Calculated properties

- PdPtGeSi [Pmn2<sub>1</sub>], 2 + 2 superlattice: DFT (PBEsol) mean distance from Pd to its 10 nearest neighbours 2.687 Å